Fe [Im-3m] (in shear on (110) along [001], other stresses relaxed) was studied in DFT-PBEsol, where its initial shear modulus equals 134 GPa.
Within DFT-r2SCAN, Al3 Pd2 [P3̄m1] (D5₁₃, shear plane (0001), shear direction [1̄21̄0], other five stress components held at zero) (remark: the indices depend on the axes' setting, which may be turned 180° about c from the usual one) is found to have an initial shear modulus of 73 GPa.
Within r2SCAN+rVV10, Mo1 S2 [P6₃/mmc] (2H phase, sheared along [11̄00] on (0001), remaining stresses zero) is found to have an initial shear modulus of 15.5 GPa.
Within DFT-PBEsol, Co [P6₃/mmc] (under (0001)[21̄1̄0] shear, all other stress components relaxed) is found to have an initial shear modulus of 113 GPa.
SrF2 [Fm-3m] (fluorite-type structure, in shear on (111) along [11-2], other stresses relaxed) was studied in DFT-r2SCAN, where its initial shear modulus equals 37 GPa.